Computed values

cubic Cu (Fm-3m, #225), substitutional vanadium, 6.25% V | r2SCAN | DOS within ~0.4 eV of E_F 0.377 states/eV per atom | electron spin polarization in an energy window around E_F 10.12 % | cell spin magnetic moment 2.936 Bohr magnetons | maximum spin magnetic moment on a single atom 2.097 Bohr magnetons